hybrid DFT (HSE06) gives Ru on Al's site in zinc-blende AlP [F-43m] (with the pure elements as reservoirs) (remark: a hybrid suits this metal reservoir poorly; not checked against measurements) a formation energy for E$_F$ in the middle of the band gap of 2.48 eV, a most stable charge state with the Fermi level at midgap of 0.00 e, a formation energy (charge +1, Fermi level at VBM) of 1.35 eV, a formation energy (charge 0, Fermi level at VBM) of 2.48 eV and a formation energy (charge -1, Fermi level at VBM) of 4.28 eV.

rev-vdW-DF2 with HSE06 band edges predicts that zinc at an interstitial site in HfZrO$_4$ [Cmmm, orthorhombic] (Δμ$_i$ = 0 for all elements, relative to the elemental phases) (remark: a lower state may be missing; not checked against measurements) has a formation energy for E$_F$ in the middle of the band gap of 0.88 eV and a most stable charge state with the Fermi level at midgap of 2 e.

hybrid DFT (HSE06) predicts that cadmium replacing silicon in GeSi$_3$ [P$\bar{4}$m2, tetragonal] (ordered alloy, Wyckoff position 2g with 2 Si and 2 Ge neighbors at an average distance of 2.38 Å, chemical potentials of the pure elements) (remark: not checked against measurements) has a formation energy for E$_F$ in the middle of the band gap of 2.47 eV, a most stable charge state with the Fermi level at midgap of -1 e, a formation energy (charge 0, Fermi level at VBM) of 2.55 eV, a formation energy (charge -1, Fermi level at VBM) of 2.94 eV and a formation energy (charge -2, Fermi level at VBM) of 3.67 eV.

r2SCAN with HSE06 band edges gives cobalt at an interstitial site in t-ZrO$_2$ (under the most favourable growth conditions for the dopant, Δμ_Co = 0 eV relative to the elemental phase) (remark: a lower state may be missing; not checked against measurements) a formation energy for E$_F$ in the middle of the band gap of 2.05 eV.